First-principles data

We ran r2SCAN meta-GGA on rhombohedral MgZr2N [#166] and found that its net spin moment is 0.0 Bohr magnetons per atom.
We ran r2SCAN meta-GGA on SrI2 [Fm-3m] and found that its net spin moment is 0.0 Bohr magnetons per atom.